Computed values

formula & theory & remark & E$_m$(As_Cu–V_Cu) along [1$\bar{1}$0] [eV] & E$_m$(As_Cu–V_Cu) along [11$\bar{4}$] [eV] & energy barrier for As interstitial or interstitialcy migration along [1$\bar{1}$0] [eV] & energy barrier for As interstitial or interstitialcy migration along [11$\bar{4}$] [eV] \\
\hline
As diffusion in the Σ9 symmetric tilt grain boundary of fcc Cu with (221) boundary plane and [1$\bar{1}$0] tilt axis & GGA-PBEsol & the same calculation in r2SCAN missed its lab check & 0.49 & 0.59 & 0.37 & 0.48 \\